DFT results

| formula | space group | case | functional | remark | smallest-magnitude principal value of the ¹⁴N hyperfine tensor [MHz] | intermediate-magnitude principal value of the ¹⁴N hyperfine tensor [MHz] | largest-magnitude principal value of the ¹⁴N hyperfine tensor [MHz] | core-polarization contribution to the ¹⁴N isotropic hyperfine coupling constant [MHz] |
|---|---|---|---|---|---|---|---|---|
| wurtzite AlN | P63mc, hexagonal | Ca–Mg defect pair (Ca_{Al}–Mg_{Al}), charge 0, spin 1, about Cs symmetry, nucleus: N with 2 Al at 1.87 Å, 1 Mg at 2.06 Å and 1 Ca at 2.25 Å, 3.77 Å from the atom with the most spin | hybrid DFT (HSE06) | the ground state is unsure | -7.38 | -7.64 | 44.8 | -17.3 |
| h-BN | P63/mmc, hexagonal | O–vacancy defect pair (O_{N}–V_{B}), at the measured lattice, charge -1, spin 1/2, about C2v symmetry, nucleus: N with 3 B at 1.43 to 1.47 Å, 2.47 Å from the atom with the most spin, mean of 2 alike | hybrid DFT (HSE06) | - | 6.09 | 6.13 | 9.71 | -0.99 |